Compound & Method & Energy relative to the starting structure [eV] \\
\hline
Si: the Si(001) surface with 2 F and 1 O added, structure d024e3 & PBEsol & -1.36 \\